DFT results

When Br-adsorbed InP(110) (θ = 5.4 Br/nm², initially adsorbate-free surface) (1.47 nm² surface cell) is calculated with RPBE//r2SCAN+rVV10 (remark: a rebuilt layer, which a real surface needn't reach; r2SCAN+rVV10 missed its lab check on level shifts), the surface-modification-induced change in vacuum level relative to the electrostatic potential at the slab center is 1.25 eV.